Formula  Space group  Functional  Remark  Energy relative to the composition-weighted average of LaAu4 and LaAg4 in their I4/mmm forms [meV atom⁻¹]
LaAg2Au2  Immm  mBEEF  doubtful: the cell and its end members may not have kept one structure  -44.89